Ru-Al compound Ru2Al3 in #139; GGA-PBEsol (remark: not checked against measurements); product ρλ of resistivity and mean free path (constant mean free path, along a) 13.6 ×10⁻¹⁶ Ω m²; product ρλ of resistivity and mean free path (constant mean free path, along c) 30.7 ×10⁻¹⁶ Ω m²; product ρλ of resistivity and mean free path (constant mean free path, averaged over directions) 16.7 ×10⁻¹⁶ Ω m²
Sr-Pd compound SrPd5 in #191, r²SCAN geometry; HSE; product ρλ of resistivity and mean free path (constant mean free path, along a) 14.4 ×10⁻¹⁶ Ω m²; product ρλ of resistivity and mean free path (constant mean free path, along c) 7.89 ×10⁻¹⁶ Ω m²; product ρλ of resistivity and mean free path (constant mean free path, from the conductivity's mean over directions) 11.3 ×10⁻¹⁶ Ω m²
Ni-Sn compound Ni3Sn in #59, in the setting with a < b; RPBE (remark: not checked against measurements); product ρλ of resistivity and mean free path (constant mean free path, along a) 9.08 ×10⁻¹⁶ Ω m²; product ρλ of resistivity and mean free path (constant mean free path, along b) 13.4 ×10⁻¹⁶ Ω m²; product ρλ of resistivity and mean free path (constant mean free path, along c) 10.1 ×10⁻¹⁶ Ω m²; product ρλ of resistivity and mean free path (constant mean free path, averaged over directions) 10.6 ×10⁻¹⁶ Ω m²
Lu-Zn compound Lu2Zn17 in #166, r²SCAN geometry; GGA-PBEsol; product ρλ of resistivity and mean free path (constant mean free path, along a) 19.2 ×10⁻¹⁶ Ω m²; product ρλ of resistivity and mean free path (constant mean free path, along c) 17.8 ×10⁻¹⁶ Ω m²; product ρλ of resistivity and mean free path (constant mean free path, from the conductivity's mean over directions) 18.7 ×10⁻¹⁶ Ω m²
luberoite (Pt5Se4), r2SCAN-optimized geometry with lattice parameters b < a < c; r2SCAN with spin–orbit coupling; product ρλ of resistivity and mean free path (constant mean free path, from the conductivity's mean over directions) 29.4 ×10⁻¹⁶ Ω m²
nickel boride Ni2B in #140, r²SCAN geometry; LAK; product ρλ of resistivity and mean free path (constant mean free path, along a) 9.29 ×10⁻¹⁶ Ω m²; product ρλ of resistivity and mean free path (constant mean free path, along c) 5.84 ×10⁻¹⁶ Ω m²; product ρλ of resistivity and mean free path (constant mean free path, from the conductivity's mean over directions) 7.76 ×10⁻¹⁶ Ω m²
lithium gold antimonide Li2AuSb in #216, r²SCAN geometry; GGA-PBEsol (remark: the lattice has imaginary phonons at 295 K in one or more functionals); product ρλ of resistivity and mean free path (constant mean free path) 58.0 ×10⁻¹⁶ Ω m²
La-Cu compound LaCu2 in #191; r²SCAN (remark: not checked against measurements); product ρλ of resistivity and mean free path (constant mean free path, along a) 9.96 ×10⁻¹⁶ Ω m²; product ρλ of resistivity and mean free path (constant mean free path, along c) 15.7 ×10⁻¹⁶ Ω m²; product ρλ of resistivity and mean free path (constant mean free path, averaged over directions) 11.3 ×10⁻¹⁶ Ω m²
Mo-Al compound MoAl12 in #204, r²SCAN geometry; r2SCAN with spin–orbit coupling; product ρλ of resistivity and mean free path (constant mean free path) 21.9 ×10⁻¹⁶ Ω m²
LaZn5 in P6/mmm, r2SCAN structure; GGA-PBEsol; product ρλ of resistivity and mean free path (constant mean free path, along a) 19.9 ×10⁻¹⁶ Ω m²; product ρλ of resistivity and mean free path (constant mean free path, along c) 12.8 ×10⁻¹⁶ Ω m²; product ρλ of resistivity and mean free path (constant mean free path, from the conductivity's mean over directions) 16.8 ×10⁻¹⁶ Ω m²
calcium cobalt silicide CaCo2Si2 in #139, r²SCAN geometry; r²SCAN; product ρλ of resistivity and mean free path (constant mean free path, along a) 18.8 ×10⁻¹⁶ Ω m²; product ρλ of resistivity and mean free path (constant mean free path, along c) 12.7 ×10⁻¹⁶ Ω m²; product ρλ of resistivity and mean free path (constant mean free path, from the conductivity's mean over directions) 16.2 ×10⁻¹⁶ Ω m²
Sc3Ni4Si4 in Immm, r2SCAN structure, axes a < b < c; HSE; product ρλ of resistivity and mean free path (constant mean free path, along a) 19.4 ×10⁻¹⁶ Ω m²; product ρλ of resistivity and mean free path (constant mean free path, along b) 39.6 ×10⁻¹⁶ Ω m²; product ρλ of resistivity and mean free path (constant mean free path, along c) 29.9 ×10⁻¹⁶ Ω m²; product ρλ of resistivity and mean free path (constant mean free path, from the conductivity's mean over directions) 27.2 ×10⁻¹⁶ Ω m²
nickel tin phosphide Ni2SnP in #62, relaxed using the r2SCAN functional, b the shortest axis and a the longest; HSE; product ρλ of resistivity and mean free path (constant mean free path, along a) 19.6 ×10⁻¹⁶ Ω m²; product ρλ of resistivity and mean free path (constant mean free path, along b) 9.64 ×10⁻¹⁶ Ω m²; product ρλ of resistivity and mean free path (constant mean free path, along c) 24.3 ×10⁻¹⁶ Ω m²; product ρλ of resistivity and mean free path (constant mean free path, from the conductivity's mean over directions) 15.3 ×10⁻¹⁶ Ω m²
calcium ruthenium arsenide CaRu2As2 in #139, r²SCAN geometry; HSE; product ρλ of resistivity and mean free path (constant mean free path, along a) 25.5 ×10⁻¹⁶ Ω m²; product ρλ of resistivity and mean free path (constant mean free path, along c) 15.5 ×10⁻¹⁶ Ω m²; product ρλ of resistivity and mean free path (constant mean free path, from the conductivity's mean over directions) 21.0 ×10⁻¹⁶ Ω m²
L10 GaTi, r²SCAN geometry; LAK; product ρλ of resistivity and mean free path (constant mean free path, along a) 9.03 ×10⁻¹⁶ Ω m²; product ρλ of resistivity and mean free path (constant mean free path, along c) 12.5 ×10⁻¹⁶ Ω m²; product ρλ of resistivity and mean free path (constant mean free path, from the conductivity's mean over directions) 9.95 ×10⁻¹⁶ Ω m²
platinum telluride PtTe in #166, r²SCAN geometry; GGA-PBEsol (remark: without dispersion, so weakly bound layers or chains may lie too far apart); product ρλ of resistivity and mean free path (constant mean free path, along a) 10.3 ×10⁻¹⁶ Ω m²; product ρλ of resistivity and mean free path (constant mean free path, along c) 18.2 ×10⁻¹⁶ Ω m²; product ρλ of resistivity and mean free path (constant mean free path, from the conductivity's mean over directions) 12.1 ×10⁻¹⁶ Ω m²